Computed values

TaCr2 (Fd-3m) was studied in GAM (remark: without LO-TO splitting), where its top optical phonon equals 436 cm⁻¹.
Within MACE-MPA-0 (machine-learned potential), Ru4PtAl5 (No. 123) (in the Co4PtAl5 lattice) (remark: without LO-TO splitting) is found to have a top optical phonon of 445 cm⁻¹.
Within r²SCAN, NiAg5 (Cmmm) (+1.5% biaxial strain in the (001) plane) (remark: without LO-TO splitting) is found to have a top optical phonon of 182 cm⁻¹.
SrHgSi (No. 194) was studied in GGA-PBEsol (remark: without LO-TO splitting), where its top optical phonon equals 268 cm⁻¹.
WO2 (Fm-3m) (at 10 GPa) was studied in GGA-PBEsol (remark: without LO-TO splitting), where its top optical phonon equals 582 cm⁻¹.
ZrPdTe4 (No. 164) was studied in PET-OMat-S (machine-learned potential) (remark: without LO-TO splitting), where its top optical phonon equals 218 cm⁻¹.
RbNaCdSe2 (No. 119) was studied in SevenNet-0+D3(BJ) (machine-learned potential) (remark: without LO-TO splitting), where its top optical phonon equals 226 cm⁻¹.
Within HSE06, BaIrRhO6 (No. 149) (remark: without LO-TO splitting) is found to have a top optical phonon of 725 cm⁻¹.
VReS3Te (No. 156) was studied in r2SCAN+D3(BJ) (remark: doubtful: a missing or small moment may come from starting with too little spin, or none; without LO-TO splitting), where its top optical phonon equals 421 cm⁻¹.
Within PET-OMAD-S (machine-learned potential), PbSi5 (C2/m) (+2.4% biaxial strain in the (001) plane, other dimensions held) (remark: without LO-TO splitting) is found to have a top optical phonon of 459 cm⁻¹.
Within GGA-PBEsol, Ru3HgSiGe (No. 139) (remark: without LO-TO splitting) is found to have a top optical phonon of 331 cm⁻¹.
MgZn4SSe4 (No. 119) (+2% [001] uniaxial strain, lateral dimensions fixed) was studied in r²SCAN (remark: without LO-TO splitting), where its top optical phonon equals 341 cm⁻¹.